Computed values

HSE06 run on CsKSe [P4₂/mmc] finished: volume per atom = 45 A^3/atom